DFT results

At the HSE06+rVV10 on r2SCAN+rVV10 geometries level, one Ni atom on free-standing monolayer 1H-WSe2 with two neighbouring empty Se columns (remark: not checked against measurements; a trap on the path costs more to leave; assumes that the spin changes freely; leaving the opening costs more) shows a barrier to pass through the sheet from where it lands of 1.14 eV.

At the DFT-HSE06 level, a vacancy of Zn next to interstitial H in InGaZnO4 [P2/m] (with its cations ordered, net spin 1 μB at charge +2 and 0 μB at charge +1) shows a mass-weighted displacement ΔQ between the charge states (+2/+1) of 2.88 amu^½ Å and a largest displacement of an atom between the charge states (+2/+1) of 0.19 Å.

According to transition-state theory on optB88-vdW//r2SCAN+rVV10, the reaction Hf(NMe2)4 → C8H23HfN4* + H* (by C-H scission; Hf(NMe2)4 = tetrakis(dimethylamido)hafnium) at a full inhibitor layer of butanethiol (bound by BuSH → C4H9S* + ½ H2; 5.6 per nm²), less one molecule per cell, on Cu (110), bare (1.08 nm² surface unit cell, gas-phase pressure of 10 Pa) (remark: not checked against measurements; a product has no bond to the surface, and might desorb; the inhibitors move aside, over an unknown barrier; with estimated vibrations) has a log10 of the reverse rate constant in s⁻¹ (250 °C) of 9.5.

According to r2SCAN+rVV10, acetylacetone (enol) adsorbed on Si(100)-(2×1), with one OH and one H on each dimer, and every OH on the same side of the row (molecular adsorption, coverage 0.85 nm⁻²) (remark: at best metastable, as a reacted form is lower in r2SCAN+rVV10) has a deformation energy of the surface of 0.09 eV, a deformation energy of the adsorbate of 0.04 eV, an interaction energy of the deformed adsorbate and surface of -0.81 eV and a nonlocal dispersion term of the adsorption energy of -0.28 eV.

At the HISS level, Sc on Hf's site in monoclinic HfO2 [P21/c] (net spin 1 μB at charge 0 and 0 μB at charge -1) (remark: the same atoms are lower as another defect; from an extrapolated curve; such values missed their lab check) shows a relaxation energy (charge 0, from the geometry of charge -1) of 1.36 eV and a Huang Rhys factor (charge 0, from the geometry of charge -1) of 39.

According to CCSD(T)//ωB97X-D3(BJ), gas-phase FeOBr2 fragmenting into FeBr2 and atomic oxygen (remark: not checked against measurements; some of this molecule's thresholds have a large triples correction) has a bond dissociation energy at 0 K of 2.51 eV.

At the PBE0-D3(BJ) on r2SCAN+rVV10 geometries level, the reaction Si-O + H2S → Si-SH + H-O of one molecule with one Si-O bond in a-SiO2 (single 1.63 Å bond picked for low TS energy, attacked Si 4-fold coordinated by O, leaving O 2-fold coordinated by Si, bond angle at that O 117°) (remark: a learned potential made the glass) shows a theoretical gap of the cell at Γ (before the molecule comes) of 8.30 eV, a theoretical gap of the cell at Γ (with the molecule beside it, before it reacts) of 6.19 eV, a theoretical gap of the cell at Γ (at the transition state) of 7.03 eV and a theoretical gap of the cell at Γ (in the product) of 6.25 eV.

According to RPBE//rev-vdW-DF2, Al/Ir-terminated IrAl(110) with adsorbed cyclo-CCH2CH2CHCHCHCH2CH (remark: the same calculation in rev-vdW-DF2 missed its lab check) has a formation energy (against CH4(g) and H2(g)) of 10.22 eV.

According to ωB97M-V/C-PCM//B3LYP-D4, H3PO4 attack with Si–N bond breaking at the Si(NH2)2-NH site of a Si(NH2)2NH(SiH2NH) ring cluster representing silicon nitride in aqueous medium (3 additional explicit H₂O, etchant at 1 mol L⁻¹, associative reaction path) (remark: this method missed its lab check) has a Gibbs energy of the reactant complex relative to the separated reactants (25 °C) of 4.7 kJ/mol, a Gibbs energy of the first transition state relative to the separated reactants (Si-O forms, 25 °C) of 16.4 kJ/mol, a Gibbs energy of the first intermediate relative to the separated reactants (adduct, 25 °C) of -34.4 kJ/mol, a Gibbs energy of the second intermediate relative to the separated reactants (adduct, 25 °C) of -83.2 kJ/mol, a Gibbs energy of the third transition state relative to the separated reactants (Si-N breaks, 25 °C) of -82.6 kJ/mol and a Gibbs energy of the product complex relative to the separated reactants (25 °C) of -154.1 kJ/mol.

At the r2SCAN+rVV10 level, SH_Se defect in free-standing single-layer 2H-WSe2 shows a most stable charge with Fermi level in mid gap of 1 e.

According to PBE0-D3(BJ), the gas-phase reaction Co(dmap)3 → Co(dmap)2 + dmap (dmap: 1-dimethylamino-2-propoxo) (remark: not checked against measurements; a ground state's spin is unsure) has a bond dissociation enthalpy at 298 K of 149.5 kJ/mol and a reaction entropy at 298 K and 1 bar of 214 J/(mol K).

According to DFT (LDA), wurtzite AlN with Mg on 8.33% of the cation sites and Ti on 8.33% of the cation sites ((0001) film at +2% biaxial strain, one quasi-random Al40Mg4Ti4N48 cell) (remark: not checked against measurements) has a lattice constant a of 3.193 Å and a lattice constant c of 4.853 Å.

At the harmonic transition-state theory on optB88-vdW//rev-vdW-DF2 level, the reaction CHCHCHC* → CCHCHC* + H* on Rh(111) (remark: the same calculation in rev-vdW-DF2 missed its lab check on barriers) shows a log10 of the forward rate constant in s⁻¹ (200 °C) of 10.2, a log10 of the forward rate constant in s⁻¹ (300 °C) of 10.7, a log10 of the forward rate constant in s⁻¹ (400 °C) of 11.1 and a log10 of the backward rate constant in s⁻¹ (300 °C, per site at unit coverages) of 8.1.

According to DFT-PBEsol, diffusion of the Mo self-interstitial along the coincidence interface of tetragonal MoSi2(110) with Si-terminated 3C-SiC(111) (matched at 4:9 surface cells, rotated by 0.1°, SiC strained by -2% and -2.3%) (remark: the same calculation in r2SCAN missed its lab check; an idealized interface; the defect's lowest form includes an antisite, and might come apart; may depend on the cell's width) has a migration barrier (along [-111]) of 2.29 eV, a migration barrier (in the plane, perpendicular to [-111]) of 2.29 eV, a migration barrier in the easiest direction minus the bulk's of 1.06 eV and a migration barrier in the easiest direction minus the bulk's, plus the segregation energy of -4.04 eV.

According to r2SCAN + harmonic transition-state theory, hydrogen interstitial migration in ruthenium monosilicide [Pm-3m, cubic] (excl. tunneling effects) (remark: not checked against measurements; rough, as the barrier is comparable to kT; most of the impurity would be trapped at vacancies, so a measured diffusivity would be lower) has a log10 of the diffusivity in m²/s (100 °C) of -8.5, a log10 of the diffusivity in m²/s (400 °C) of -7.7, a log10 of the diffusivity in m²/s (800 °C) of -7.4, an activation energy of diffusion (Arrhenius slope at 400 °C) of 0.13 eV and a log10 of the diffusion prefactor D0 in m²/s (400 °C) of -6.7.

At the DFT-r2SCAN level, hexagonal SiC (4H, P6₃mc) with 1.3×10²¹ Ga atoms/cm³ occupying 2.78% of the Si positions (periodically repeated neutral dopants, h site coordinated by 4 C, r2SCAN lattice constants of the pristine host, site symmetry 3m, no SOC) (remark: not checked against measurements; another form is close in energy, and other methods may prefer it; the mass is rough, as the band is strongly mixed) shows a band velocity relative to the undoped band's (corrected for the array's band folding, at the Fermi surface) of 0.93.

At the ωB97X-D3(BJ) level, gaseous HfCp(OH)2 (name: (cyclopentadienyl)dihydroxohafnium) shows a Hirshfeld charge on the Hf atom of 0.53 e, a Hirshfeld charge on the cyclopentadienyl ligand of -0.08 e, a Hirshfeld charge on each hydroxo ligand of -0.23 e, a Hirshfeld spin population on the Hf atom of 0.84, a Hirshfeld spin population on the cyclopentadienyl ligand of 0.13 and a Hirshfeld spin population on each hydroxo ligand of 0.01.

According to transition-state theory on rev-vdW-DF2//r2SCAN+rVV10, the reaction O-H* + MoF6 → O-MoF5* + HF on TiN(111), with a full layer of O in the places of the next N, and H on one O in three (0.93 nm² cell, gas at 10 Pa) (remark: this method missed its lab check on sticking probabilities) has a log10 of the reverse rate constant in s⁻¹ (250 °C) of 9.5 and a log10 of the reaction probability per collision (250 °C) of -0.7.

At the B2GP-PLYP-D3(BJ)//ωB97X-D3(BJ) level, gaseous GeMe3(OAc) (name: (acetato)trimethylgermane) (remark: not checked against measurements; the ion is at best metastable) shows an adiabatic electron affinity (the anion is in loosely held pieces) of -0.77 eV and an anion vertical detachment energy (the anion is in loosely held pieces) of 2.97 eV.

At the LAK on r2SCAN geometries level, carbon-doped InAs (F-43m) with a dopant concentration of 5.6×10²⁰ atoms/cm³ (3.12% of the arsenic replaced) (periodically repeated neutral impurity, at the pure host's r2SCAN+rVV10 lattice constants, SOC not included) (remark: not checked against measurements) shows a Fermi level below the valence band edge of 0.166 eV and a Fermi level below the conduction band edge of 0.653 eV.

At the DFT-PBEsol level, randomly placed Cl atoms on Ru sites in RuAl [Pm-3m] (6.1 per 100 lattice sites, or 12% of the Ru sites) (remark: many defects may have changed form on relaxing) shows a shortest distance from Cl to the nearest Cl of 2.84 Å, a shortest distance from Cl to the nearest Ru of 2.41 Å, a shortest distance from Cl to the nearest Al of 2.28 Å, a shortest distance from Ru to the nearest Ru of 2.78 Å, a shortest distance from Ru to the nearest Al of 2.36 Å and a shortest distance from Al to the nearest Al of 2.61 Å.

According to optB88-vdW//r2SCAN+rVV10, the reaction BuSH → C4H9S* + H* (by C-H scission; BuSH = butanethiol) on bare Ru(0001) (1.01 nm² cell) (remark: not checked against measurements) has a reaction energy (from the separated reactants to the adsorbed products, with the surface annealed) of -1.96 eV.

At the r2SCAN-D4/SMD//B3LYP-D4 level, the aqueous cleavage of the Si-O bond of Si(NHSiH3)(OSiH3)(OH)-OSiH3 (a cluster model of silicon oxynitride) by water (3 further explicit waters, in pure water, associative path) (remark: this method missed its lab check) shows a Gibbs energy barrier at 25 °C (largest rise from the reactants or any minimum reached first) of 69.0 kJ/mol and a log10 of the Eyring rate per bond in s⁻¹ (25 °C, in pure water) of 0.7.

According to transition-state theory on optB88-vdW//r2SCAN+rVV10, the reaction O-[C3H9Si]* + MoCp2H2 → O-MoH(C5H5)2* + [C3H9Si]H (MoCp2H2 = bis(cyclopentadienyl)dihydridomolybdenum) at a full inhibitor layer of (dimethylamino)trimethylsilane (bound by SiMe3(NMe2) + H* → SiC3H9* + C2H7N; 2.7 per nm²) on amorphous Al2O3 with 7.2 OH/nm² (1.11 nm² surface unit cell, gas-phase pressure of 10 Pa) (remark: not checked against measurements; one patch of a glass that a learned potential made; the slab has a lower form; with estimated vibrations) has a log10 of the rate constant of desorption of the gaseous product in s⁻¹ (250 °C) of 12.6.

At the transition-state theory on HSE06-D3(BJ)//r2SCAN+rVV10 level, the reaction O-[C3H9Si]* + Ru(EtCp)2 → O-Ru(EtCp)* + [C3H9Si]EtCp (Ru(EtCp)2 = bis(ethylcyclopentadienyl)ruthenium) at a full inhibitor layer of (dimethylamino)trimethylsilane (bound by SiMe3(NMe2) + H* → SiC3H9* + C2H7N; 3.0 per nm²), less one molecule per cell, on hydroxylated monoclinic ZrO2(-111), with 4.5 bridging OH per nm² (1.33 nm² cell, gas at 10 Pa) (remark: not checked against measurements; from a constrained structure, not a true saddle; with estimated vibrations) shows a log10 of the rate constant of the reaction from the adsorbed state in s⁻¹ (250 °C) of -39.8.

At the PBEsol + dilute-defect thermodynamics level, Al_Cu–Cu_i complex in AlCu3 [Pmmn, orthorhombic] (lowest-energy configuration of this type found, a < b) (remark: not checked against measurements) shows an effective (Arrhenius) formation energy at 300 °C (stoichiometric crystal) of 3.44 eV, an effective (Arrhenius) formation energy at 300 °C (0.2 at.% excess Al) of 3.15 eV and an effective (Arrhenius) formation energy at 300 °C (0.2 at.% excess Cu) of 3.72 eV.

According to r2SCAN+rVV10//rev-vdW-DF2, the reaction cyclo[CH2CH2CHCHCH]* → CpH* + H* on Al-terminated θ-CuAl2(001) (remark: the same calculation in rev-vdW-DF2 missed its lab check) has an activation barrier from the adsorbed reactant of 1.14 eV.

At the transition-state theory on rev-vdW-DF2//r2SCAN+rVV10 level, the reaction OctSH → C8H17S* + H* (by S-H scission; OctSH = 1-octanethiol) on bare W(110) (1.48 nm² cell, gas at 10 Pa) (remark: this method missed its lab check on sticking probabilities; crowded by its periodic images) shows a log10 of the net rate per site in s⁻¹, ignoring competing reactions (150 °C) of 4.3, a log10 of the net rate per site in s⁻¹, ignoring competing reactions (250 °C) of 4.3, a log10 of the net rate per site in s⁻¹, ignoring competing reactions (350 °C) of 4.2 and a log10 of the net rate per site in s⁻¹, ignoring competing reactions (450 °C) of 4.2.

At the r2SCAN+rVV10 level, polar Pca2₁ ZrO2 containing Mg on 3.12% of cation sites together with compensating O-site vacancies on 1.56% of O sites ((111) film, +1% biaxial strain, one Zr31MgO63 SQS) (remark: not checked against measurements) shows a theoretical band gap (counting any defect levels) of 4.00 eV.

At the r2SCAN+rVV10 level, N:Hf0.5Zr0.5O2 (antipolar Pbca, N on 3.12% of anion sites, compensating V_O on 1.56% of O sites) (unstressed, disorder represented by a single Hf16Zr16O61N2 quasirandom cell) shows an effective coordination number of Hf of 6.7, a mean bond length of Hf of 2.133 Å, an effective coordination number of Zr of 6.8, a mean bond length of Zr of 2.149 Å, an effective coordination number of O of 3.4 and a mean bond length of O of 2.140 Å.

According to binary-encounter-Bethe (BEB) theory on Hartree-Fock orbitals with an ωB97M-V threshold, gaseous CrI (name: chromium monoiodide) (remark: not checked against measurements; its ionization threshold is unsure; Hartree-Fock's electronic state may differ from DFT's) has a peak total electron-impact ionization cross section of 9.64 Å² and an electron energy at the peak of the ionization cross section of 52 eV.

At the harmonic transition-state theory on rev-vdW-DF2 level, bond scission in Ta(NH3)I2* to give TaI2* and NH3* on the N-terminated ε-TaN(10-11) slab (remark: this method missed its lab check on barriers) shows a log10 of the forward rate constant in s⁻¹ (200 °C) of 1.7, a log10 of the forward rate constant in s⁻¹ (300 °C) of 3.9, a log10 of the forward rate constant in s⁻¹ (400 °C) of 5.4 and a log10 of the backward rate constant in s⁻¹ (300 °C, per site at unit coverages) of 2.0.